DFT results

At the PBEsol on HSE06 geometries level, Ag on Al's site in wurtzite AlN [P63mc] (charge +1, spin 3/2, about C3v symmetry, nucleus: N with 3 Al at 1.89 Å and 1 Ag at 2.13 Å, 2.13 Å from the atom with the most spin) shows an isotropic ¹⁴N hyperfine coupling a of 4.24 MHz, an axial ¹⁴N hyperfine coupling b (A∥ = a + 2b) of 5.20 MHz, a quadrupole coupling eQVzz/h of ¹⁴N of 3.19 MHz and a net spin on the atom (in its Voronoi cell) of 0.399 electrons.